First-principles data

crystal; symmetry; case; method; remark; result
K3WS4; I-43m; -; r2SCAN; -; average volume per atom 28.5 Å³ per atom
AuGeLa2; #11; neutral Ge vacancy, 32-site supercell, all Δμ = 0 relative to the elemental phases; PBEsol; -; energy of formation 2.19 eV
Co4Ir3; #139; -; PBEsol; doubtful: it relaxed to a cell whose proportions differ from the given one's by over 8%; average volume per atom 12.1 Å³ per atom
Cl3MnNa; #148; -; r2SCAN; -; highest spin magnetic moment among all atomic sites 4.574 μB
PdS6Ta2; #12; C incorporated on the S sublattice (site 3 of 3), on 1 of 18 sublattice sites; LDA; -; N(E) within ~0.4 eV of EF 0.211 states/eV per atom
LaOSn; -; (100) slab, ca. 10 Å thick, in the ordered crystal's own setting, outermost La sites occupied by Lu; r2SCAN; -; N(E) within ~0.2 eV of EF 0.217 states/eV per atom
CsCl-type CaPd; -; neutral interstitial H atom, 32-atom simulation cell; SG4; -; N(E) within ~0.4 eV of EF 0.378 states/eV per atom
Ge2SrZn2; #129; (100)-oriented surface, t_film = 4.3 Å; HSE06; doubtful: it includes the strain energy of another functional's geometry; surface energy per unit area 0.79 J m-2
Cu4ZnZr; #216; -; PBEsol; -; N(E) within ~0.4 eV of EF 0.360 states/eV per atom
AuCl4K5; #12; (010)-oriented surface, t_film = 8.9 Å; HSE06; -; EA 1.29 eV
CaCo2As2; I4/mmm; (101) surface, 7.4 Å film; PBEsol; -; total magnetic moment per atom 0.00 Bohr magnetons per atom
RuTaTi4; #12; (010)-oriented surface, t_film = 8.9 Å; r2SCAN; -; E_vac − EF 4.48 eV
CaGa2Ru; #166; neutral Ca vacancy, 32-atom simulation cell; PBEsol; -; N(E) within ~0.4 eV of EF 0.542 states/eV per atom
ordered In0.75Ga0.25P0.75Sb0.25; #38; -; PBEsol; -; formation energy per atom -0.18 eV atom⁻¹
ordered Ge0.75Si0.25; #26; (010)-oriented surface, 6.9 Å thick hydrogen-passivated film; rMS-RPBEl; -; EA 3.21 eV
BaAg2Bi2; P21/m; -; PET-OMat-S (machine-learned potential); -; "Voigt–Reuss–Hill shear modulus 14.24 GPa; modulus of elasticity (Hill average) 38.35 GPa; Voigt-Reuss-Hill Poisson ratio ν_VRH 0.347; aggregate compressional wave velocity VP 2.675 km s⁻¹; transverse wave speed cT in a polycrystalline solid 1.296 km s⁻¹; elastic-constant Debye temperature TD 139.2 K"
Sc4AsSe4; I4/m; -; MACE-MPA-0 (machine-learned potential); -; average volume per atom 22.5 Å³ per atom
Al2As5BIn2; #160; neutral In vacancy (site 1 of 2), 40-site supercell, all Δμ = 0 relative to the elemental phases; HSE06; doubtful; energy of formation 2.84 eV
rock-salt ScS; Fm-3m; -; PBEsol; -; bulk modulus K 111 GPa
Ge3OY5; #193; -; r2SCAN; -; N(E) within ~0.4 eV of EF 0.381 states/eV per atom
Pt2ScZn; #119; (100)-oriented surface, t_film = 5.7 Å; r2SCAN; -; surface energy per unit area 1.84 J m-2
CrN; I4/mmm; Sb substituting for Cr, 1 in 16; r2SCAN; doubtful; substitutional energy 4.99 eV
F3O3TeTl3; #146; -; HSE06; -; "calculated largest Eg near the Fermi energy 4.190 eV; calculated gap between the highest occupied and lowest unoccupied levels 4.190 eV"
Sc2Pt4AlGe; Amm2; (010) surface, 7.0 Å film; r2SCAN; -; "average nearest-neighbor distance ⟨dNN⟩ 2.544 Å; separation of the film's two opposite outermost atomic planes 5.741 Å; minimum interatomic distance 2.424 Å"
Cd3HgS7Zn3; #160; neutral Zn vacancy (site 3 of 3), 42-atom simulation cell; B3LYP; doubtful: the moment doesn't fit the electron count, so bands are partly filled on this k-mesh; "calculated largest Eg near the Fermi energy 1.300 eV; calculated gap between the highest occupied and lowest unoccupied levels 0.000 eV; total spin magnetic moment of the cell 1 μB; highest spin magnetic moment among all atomic sites 0.351 μB"
IrNiZr; #74; -; r2SCAN; -; average volume per atom 15.3 Å³ per atom
Nb2Rh; #140; (100)-oriented surface, t_film = 12.4 Å; HSE06; -; calculated band-gap energy 0.00 eV
CuInMg4; #15; -; PBEsol; -; N(E) within ~0.4 eV of EF 0.367 states/eV per atom
PSiTe2Y4; #10; neutral antisite Te on the Si sublattice, 32-site supercell, all Δμ = 0 relative to the elemental phases; PBEsol; -; energy of formation -1.08 eV
InN; -; Mn incorporated on the In sublattice, 6.25% Mn doping; r2SCAN+rVV10; -; "total spin magnetic moment of the cell 3.926 μB; highest spin magnetic moment among all atomic sites 3.371 μB"
Y3Pt2AgIn3; P-62m; -; WC; -; N(E) within ~0.2 eV of EF 0.537 states/eV per atom
AuSbSn4; #15; -; PET-OMAD-S (machine-learned potential); without LO-TO splitting; highest optical phonon frequency at Γ 172 cm^-1